Calculations on the Ru_Rh defect in InCuPdRh in F-43m (site fraction 1/8) with DFT-PBEsol (remark: doubtful) yield a substitutional energy of 1.35 eV.
With DFT-HSE06, we obtain for the Zr_Ca defect in IrCa6Sr2 in Fm-3m (site fraction 1/24) a substitutional energy of 1.16 eV.
With DFT-r2SCAN, we obtain for the Pt_Cu defect (4-fold site) in Cu3MgBa2Sb4 in C222 (site fraction 1/9) a substitutional energy of -0.56 eV.
With r2SCAN+SOC, we obtain for the Se_As defect (4-fold site) in Cu4AgCa2As3 in C222 (site fraction 1/9) (remark: doubtful: it includes the strain energy of another functional's geometry) a substitutional energy of -0.11 eV.
Calculations on the Bi_V defect in VSrO3 in P21/m (site fraction 1/6) with DFT-HSE06 yield a substitutional energy of 6.48 eV.
With DFT (LDA), we obtain for Te substituting for Ge (site 2 of 2) in 4H-Ge in P63/mmc (1 in 72) (remark: doubtful: it includes the strain energy of another functional's geometry) a substitutional energy of 1.22 eV.
With DFT-PBEsol, we obtain for the Rh_Ge defect in α-GeTe (site fraction 1/16) a substitutional energy of 0.36 eV.
Calculations on Hf substituting for Ca in CaLaAl2Si2 in P-3m1 (1 in 4) with DFT-HSE06 yield a substitutional energy of 0.54 eV.
With PET-MAD-S 1.6 (machine-learned potential), we obtain for the Cu_Ag defect in AgPd6Hf in P4/mmm (site fraction 1/4) a substitutional energy of -0.08 eV.
Calculations on W substituting for Mg in LiNbO3-type MgTiO3 in R3c (1 in 8) with DFT (LDA) (remark: doubtful: it includes the strain energy of another functional's geometry) yield a substitutional energy of 4.98 eV.
Calculations on the F_O defect in GaSc3O in Pm-3m (site fraction 1/7) with DFT-r2SCAN yield a substitutional energy of 2.56 eV.
With DFT-r2SCAN, we obtain for the Bi_Ge defect (next to 8 Pd and 1 Zr) in Pd3ZrGe2 in Pmc21 (site fraction 1/8) a substitutional energy of 0.83 eV.